Calculated properties

compound	case	method	remark	Hf-177 isotropic HFCC [MHz]	dipolar ¹⁷⁷Hf hyperfine coupling constant T (A∥ = a_iso + 2T) [MHz]
ferroelectric orthorhombic HfO2	C_{O}-Y_{Hf}, charge 0, spin 1/2, on the O site with 4 Hf at a mean 2.18 Å, about C1 symmetry, nucleus: Hf with 6 O at 2.03 to 2.23 Å and 1 C at 2.21 Å, 2.21 Å from the atom with the most spin	HSE06	the electron may be partly the host's own; the isotropic part lacks core polarization	-10.7	0.58